Simulation summary

Ir in Fm-3m, compression ∥ [111], all other σij = 0 | DFT-r2SCAN (remark: past the first instability in r2SCAN) | frequency of the softest non-translational phonon mode in a small supercell under 10% compressive strain (negative values denote imaginary modes): -1.26 THz | frequency of the softest non-translational phonon mode in a small supercell under 12% compressive strain (negative values denote imaginary modes): -3.40 THz | frequency of the softest non-translational phonon mode in a small supercell under 14% compressive strain (negative values denote imaginary modes): -4.51 THz
SiO2 in P3_121, alpha-quartz, compressed in the [0001] direction with the remaining stresses relaxed to zero | DFT-r2SCAN | frequency of the softest non-translational phonon mode in a small supercell under 10% compressive strain (negative values denote imaginary modes): 1.05 THz | frequency of the softest non-translational phonon mode in a small supercell under 12% compressive strain (negative values denote imaginary modes): -0.49 THz
InP in F-43m, compression ∥ [111], all other σij = 0 | DFT-r2SCAN | frequency of the softest non-translational phonon mode in a small supercell under 20% compressive strain (negative values denote imaginary modes): 1.27 THz
Rh in Fm-3m, shear plane (111), shear direction [11-2], isotropic tension held at 2 GPa, remaining stresses relaxed, with the hydrostatically expanded crystal as the stress and strain reference | DFT-r2SCAN | lowest phonon frequency at 12.2% shear strain (small-supercell wavevectors, translational modes excluded, negative if imaginary): 1.02 THz